Computed values

Formula & Space group & Case & measured & Method & Remark & Result \\
\hline
YGaN2 & P3m1 & +2.4% biaxial strain in the (0001) plane, other dimensions held & - & PBE & doubtful & mean electronic relative permittivity 7.729 \\
rhombohedral CsGeCl3 & R3m, no. 160 & biaxially strained by +0.75% in the (0001) plane & - & PBE & doubtful & mean electronic relative permittivity 3.640; long-wavelength refractive index (mean over directions) 1.908 \\
trigonal Li2ZrF6 & - & - & - & PBEsol & - & mean electronic relative permittivity 2.344; long-wavelength refractive index (mean over directions) 1.531; birefringence (extraordinary less ordinary index) 0.012 \\
Ta2O5 & Cmmm & +1% biaxial strain in the (001) plane & unstrained Ta2O5 (phase not stated): electronic permittivity 4.84 (refractive index squared), refractive index 2.28 (at 400 nm) & PBEsol & - & mean electronic relative permittivity 5.520; long-wavelength refractive index (mean over directions) 2.349 \\